## SnPb$_3$Se$_2$Te$_2$ in #123, +0.75% uniaxial strain along [110]
GGA-PBEsol results
elastic strain energy: 0.677 meV atom⁻¹
tension-positive uniaxial stress: 0.961 GPa